[DFT (r2SCAN)] Sr₄Au₅Zn₂ (P2/m): 400–700 nm absorption cross section per volume of a sphere in water in the small-particle limit = 26 μm²/μm³, 700–1350 nm absorption cross section per volume of a sphere in water in the small-particle limit = 9.7 μm²/μm³
[r2SCAN+rVV10] ZrTeSeS (P2₁/m): 400–700 nm absorption cross section per volume of a sphere in water in the small-particle limit = 8.8 μm²/μm³, 700–1350 nm absorption cross section per volume of a sphere in water in the small-particle limit = 1.7 μm²/μm³
[DFT (r2SCAN)] ZnPdRh₂O₆ (Cmmm): 400–700 nm absorption cross section per volume of a sphere in water in the small-particle limit = 8.6 μm²/μm³, 700–1350 nm absorption cross section per volume of a sphere in water in the small-particle limit = 8.9 μm²/μm³
[r2SCAN+rVV10] La₅IrS₄ (I4/m): 400–700 nm absorption cross section per volume of a sphere in water in the small-particle limit = 16 μm²/μm³, 700–1350 nm absorption cross section per volume of a sphere in water in the small-particle limit = 13 μm²/μm³
[DFT (r2SCAN)] La3Mg2Ga (P-3m1): 400–700 nm absorption cross section per volume of a sphere in water in the small-particle limit = 17 μm²/μm³, 700–1350 nm absorption cross section per volume of a sphere in water in the small-particle limit = 4.5 μm²/μm³
[DFT (r2SCAN)] Pt₉Cu₂In (P4/mmm): 400–700 nm absorption cross section per volume of a sphere in water in the small-particle limit = 15 μm²/μm³, 700–1350 nm absorption cross section per volume of a sphere in water in the small-particle limit = 2.9 μm²/μm³
[r2SCAN+rVV10] La4SiAsTe2 (P2/m): 400–700 nm absorption cross section per volume of a sphere in water in the small-particle limit = 11 μm²/μm³, 700–1350 nm absorption cross section per volume of a sphere in water in the small-particle limit = 6.0 μm²/μm³
[DFT (r2SCAN)] MgCu₄Ge (F4̄3m): 400–700 nm absorption cross section per volume of a sphere in water in the small-particle limit = 14 μm²/μm³, 700–1350 nm absorption cross section per volume of a sphere in water in the small-particle limit = 1.7 μm²/μm³
[DFT (r2SCAN)] Bi₆AsO₁₂ (R3̄): 400–700 nm absorption cross section per volume of a sphere in water in the small-particle limit = 1.4 μm²/μm³, 700–1350 nm absorption cross section per volume of a sphere in water in the small-particle limit = 3.0 μm²/μm³
[DFT (r2SCAN)] YPd₉Sn₂ (P4/mmm): 400–700 nm absorption cross section per volume of a sphere in water in the small-particle limit = 14 μm²/μm³, 700–1350 nm absorption cross section per volume of a sphere in water in the small-particle limit = 3.5 μm²/μm³
[DFT (r2SCAN)] Pd₅Se (Cmmm): 400–700 nm absorption cross section per volume of a sphere in water in the small-particle limit = 18 μm²/μm³, 700–1350 nm absorption cross section per volume of a sphere in water in the small-particle limit = 3.7 μm²/μm³
[DFT (r2SCAN)] TaRh₂Pt₃ (Fddd): 400–700 nm absorption cross section per volume of a sphere in water in the small-particle limit = 11 μm²/μm³, 700–1350 nm absorption cross section per volume of a sphere in water in the small-particle limit = 2.9 μm²/μm³
[DFT (r2SCAN)] Y₅HfRh₆ (Immm): 400–700 nm absorption cross section per volume of a sphere in water in the small-particle limit = 22 μm²/μm³, 700–1350 nm absorption cross section per volume of a sphere in water in the small-particle limit = 6.5 μm²/μm³
[DFT (r2SCAN)] Co₃PtAl₄ (P4/mmm): 400–700 nm absorption cross section per volume of a sphere in water in the small-particle limit = 17 μm²/μm³, 700–1350 nm absorption cross section per volume of a sphere in water in the small-particle limit = 7.4 μm²/μm³
[DFT (r2SCAN)] BaMg₉Al₂ (I4₁/amd): 400–700 nm absorption cross section per volume of a sphere in water in the small-particle limit = 9.4 μm²/μm³, 700–1350 nm absorption cross section per volume of a sphere in water in the small-particle limit = 2.6 μm²/μm³
[DFT (r2SCAN)] HfTaB₄ (Immm): 400–700 nm absorption cross section per volume of a sphere in water in the small-particle limit = 20 μm²/μm³, 700–1350 nm absorption cross section per volume of a sphere in water in the small-particle limit = 4.3 μm²/μm³